DFT results

Si: silicon with 1 O and 2 H added, and 1 Si removed, structure 8c3765; PBEsol; energy difference ΔE with respect to the starting configuration -0.45 eV